Calculated properties

With evGW0@PBEsol, we obtain for NiPtTi2Ge2 (P-4m2) a calculated maximum bandgap in the neighbourhood of the Fermi energy of 0.413 eV and a calculated HOMO-LUMO gap of 0.413 eV.

With DFT (r2SCAN), we obtain for TaTiZrGe2 (Cmmm) a ΔHf of -0.70 eV per atom.

With hybrid DFT (HSE06), we obtain for ordered BaAl0.75In0.25SnH (P3m1) an alloy formation enthalpy from the P3m1 parent compounds BaInSnH and BaAlSnH of 1.041 meV atom⁻¹.

With B1WC, we obtain for MnI4 (P-1) a maximum atom-resolved spin moment of 3.777 μB.

Calculations on substitutional Co on the C site in CN (Pnnm) (on 1 of 16 sublattice sites) with r2SCAN+rVV10 yield a net spin magnetic moment per cell of 1 μB and a maximum atom-resolved spin moment of 0.590 μB.

Calculations on substitutional P on the S site (site 1 of 3) in Pt4TiS3Se7 (P3m1) (on 1 of 9 sublattice sites) with r2SCAN+D3(BJ) yield a ΔE_sub of 0.50 eV.

With DFT (r2SCAN), we obtain for Ti2Nb2C3 (C2/m) a ΔHf of -0.87 eV per atom.

Calculations on monazite CrLaO4 with PBEsol+DMFT yield a largest paramagnetic-state d-shell local moment at long times of 1.043 μB and a maximum equal-time d-shell moment of 1.823 μB.

With hybrid DFT (HSE06), we obtain for the (11-20) surface of ZnSrLiF6 (P312) (thickness t = 5.1 Å) a work function of 9.53 eV.

With r2SCAN+D3(BJ), we obtain for a neutral Pd self-interstitial in Pd2Te3 (R-3m) (35 atoms per supercell) a N(E) within ~0.4 eV of EF of 0.502 states/eV per atom.

Calculations on Ru6NiCu2Al5 (P4mm) with DFT (PBEsol) yield an elastic stiffness c33 of 309.7 GPa, an elastic stiffness c44 of 143.8 GPa and a polycrystalline Poisson's ratio ν (Hill average) of 0.293.

Calculations on a neutral Mg vacancy in MgScNi4 (F-43m) (24-atom cell) with DFT (r2SCAN) yield a N(E) within ~0.4 eV of EF of 0.820 states/eV per atom.

Calculations on substitutional As on the O site (site 4 of 5) in Bi2Se3O10 (C2/c) (on 1 of 20 sublattice sites) with DD-r2SCANH yield a calculated maximum bandgap in the neighbourhood of the Fermi energy of 2.850 eV, a calculated HOMO-LUMO gap of 2.850 eV, a net spin magnetic moment per cell of 1 μB and a maximum atom-resolved spin moment of 0.447 μB.

With DFT (r2SCAN), we obtain for MoSi2-type AlAu2 (I4/mmm) a N(E) within ~0.4 eV of EF of 0.225 states/eV per atom.

With MACE-MPA-0 (machine-learned potential), we obtain for NiPt5Co4 (P4/mmm) a lowest optical-branch frequency at the BZ center (negative for an imaginary mode) of 46.45 cm-1.

Calculations on B substituting for In in zinc-blende InP (F-43m) (1 in 16) with hybrid DFT (HSE06) (remark: doubtful: it includes the strain energy of another functional's geometry) yield a ΔE_sub of 1.53 eV.